With learned potential, on a structure that it relaxed and DFT didn't, we obtain for a (001) slab of SnAl5Mn4 [P4/nmm, tetragonal] a ΔE_Cl* (MLFF energy and relaxation, not DFT-relaxed) of -0.46 eV. Calculations on the (110) surface of B2 MgTl [Pm-3m] with learned potential, on a structure that it relaxed and DFT didn't yield a ΔE_Cl* (MLFF energy and relaxation, not DFT-relaxed) of -1.70 eV, a ML-potential ΔE_ads(CO) on the ML-relaxed, not DFT-relaxed, structure of -0.18 eV and a Cl adsorption energy minus CO adsorption energy from a machine-learned potential (geometry optimised with that potential, not DFT) of -1.52 eV. Calculations on the (001) surface of LaHfTa5Mo3 [P4/nmm] with learned potential, on a structure that it relaxed and DFT didn't yield a ΔE_Cl* (MLFF energy and relaxation, not DFT-relaxed) of -2.73 eV, a ML-potential ΔE_ads(OH) on the ML-relaxed, not DFT-relaxed, structure of -1.8 eV and a Cl adsorption energy minus OH adsorption energy from a machine-learned potential (geometry optimised with that potential, not DFT) of -0.94 eV.